Simulation summary

Formula; Space group; Case; Theory; Remark; Defect formation energy [eV]
Ca4Ag3Bi; R-3m; neutral Ca vacancy (next to 7 Ag, 1 Bi and 6 Ca), 32-atom cell, from the pure elements; TM; doubtful: it includes the strain energy of another functional's geometry; 1.92
Ga4TeSe3; P21/m; neutral Ga vacancy (site 1 of 4), 32-atom cell, from the pure elements; vdW-DF2; doubtful: it includes the strain energy of another functional's geometry; 2.00
In2GaPAs2; P3m1; neutral P-on-Ga antisite (next to 3 As and 1 P), 48-atom cell, from the pure elements; DFT (LDA); doubtful: it includes the strain energy of another functional's geometry; 1.81
Ga2In5P2As5; Imm2, #44; neutral Ga vacancy (V(Ga)), 28 atoms per supercell, pure elements as reference; DFT-HSE06; doubtful: it includes the strain energy of another functional's geometry; 4.59
CaSnN2; R-3m; neutral Sn vacancy, 28-atom cell, from the pure elements; r²SCAN+D3(BJ); doubtful: it includes the strain energy of another functional's geometry; 7.59
NiCoLa2N; P4/mmm, #123; neutral interstitial H (H(i)), 30 atoms per supercell, pure elements as reference; r²SCAN+rVV10; doubtful: the cells may differ in a second way, such as a distortion that only some of them made, so their differences needn't come from the stated change; -0.57
HfSrO3; R-3, #148; neutral interstitial Li (Li(i)), 30 atoms per supercell, pure elements as reference; DFT-r2SCAN; -; 1.01
PtRbCsC2; P3m1, #156; neutral Cs vacancy (V(Cs)), 30 atoms per supercell, pure elements as reference; DFT-PBEsol; -; 1.87
AlAuS2; P42/m, #84; neutral Au vacancy (V(Au)), 32 atoms per supercell, pure elements as reference; DFT-HSE06; doubtful: it includes the strain energy of another functional's geometry; 1.79
Ga4In3AsSb6; P1, #1; neutral In vacancy (V(In)) (site 2 of 3), 28 atoms per supercell, pure elements as reference; DFT-HSE06; doubtful: it includes the strain energy of another functional's geometry; 3.20
Fe2Co3; I4/mmm; neutral Fe vacancy, 25-atom cell, Fe-rich; DFT-HSE06; doubtful: it includes the strain energy of another functional's geometry; 2.99
InGa3P2Sb2; P-4m2; neutral P vacancy, 32-atom cell, from the pure elements; DFT-HSE06; doubtful: it includes the strain energy of another functional's geometry; 3.11
Al6GaP7; R3, #146; neutral interstitial Cu (Cu(i)), 28 atoms per supercell, pure elements as reference; DFT-r2SCAN; -; 2.20
AgAu2; I41/amd, #141; neutral native Ag interstitial (Ag(i)), 24-atom simulation cell, Ag-rich chemical potentials; AM05; doubtful: it includes the strain energy of another functional's geometry; 3.27
Co2LaSiP; I4mm, #107; neutral interstitial O (O(i)), 25 atoms per supercell, pure elements as reference; DFT-HSE06; doubtful: it includes the strain energy of another functional's geometry; -1.66
RhTaZr2; P4/mmm, #123; neutral Zr antisite on the Ta site (Zr(Ta)), 32 atoms per supercell, pure elements as reference; optB88-vdW; doubtful: it includes the strain energy of another functional's geometry; -0.02
Zn2Au2Pd; R-3m, #166; neutral Au antisite on the Zn site (Au(Zn)), 35 atoms per supercell, pure elements as reference; r²SCAN+SOC; doubtful: it includes the strain energy of another functional's geometry; 0.77
AuPd6Ba2B; R-3m, #166; neutral B vacancy (V(B)), 40 atoms per supercell, pure elements as reference; PET-OMat-S (machine-learned potential); -; 1.58
Ga8N7P; Cm, #8; neutral N vacancy (V(N)) (site 4 of 5), 32 atoms per supercell, pure elements as reference; DFT-PBEsol; -; 2.75
CuRh2Zr; Fm-3m, #225; neutral Zr vacancy (V(Zr)), 32 atoms per supercell, pure elements as reference; SOGGA; -; 4.41
In3Se2; Fdd2, #43; neutral Se antisite on the In site (Se(In)) (5-fold site), 30-atom simulation cell, In-rich chemical potentials; DFT-r2SCAN; -; 0.69
PtIrZr2Si2; Pmn21, #31; neutral Zr antisite on the Ir site (Zr(Ir)), 24 atoms per supercell, pure elements as reference; r²SCAN+rVV10; -; 2.38
ScZnRhO4; Imma; neutral Zn vacancy, 28-atom cell, from the pure elements; DFT-r2SCAN; -; 4.40
WNbTa2S8; P3m1, #156; neutral Nb vacancy (V(Nb)), 48 atoms per supercell, pure elements as reference; PET-OMat-S (machine-learned potential); doubtful: it includes the strain energy of another functional's geometry; 5.64